Within DFT-r2SCAN, a Mg3 Mn1 Ni8(01-12) slab (R3m) is found to have a surface energy of 1.89 J m-2.